First-principles data

When U2AgK3S6 (C2/m) is calculated with r²SCAN+rVV10, the E_form is -1.5 eV per atom. We ran r2SCAN on CrSc2Tl3S6 (C2/m) and found that its E_form is -1.3 eV per atom. We ran r2SCAN on BiZnPd6Ba2 (C2/m) and found that its E_form is -0.5 eV per atom. When Au2Cs5 (C2/c) is calculated with r2SCAN, the E_form is -0.2 eV per atom.